DFT results

Task: estimate the r²SCAN result for a dilute Cu solute in Zr2CN in R-3m.
Answer: heat of solution of Cu 2.10 eV, heat of solution of Cu at saturation 2.16 eV, change of volume by one atom of Cu 10.7 Å³ and excess of the heat at saturation over that from the element 0.06 eV

Task: estimate the r²SCAN result for a dilute Cu impurity in W7Re2B4C7 in P-6m2.
Answer: heat of solution of Cu 2.87 eV, heat of solution of Cu at saturation 2.87 eV, change of volume by one atom of Cu -0.3 Å³ and excess of the heat at saturation over that from the element 0.00 eV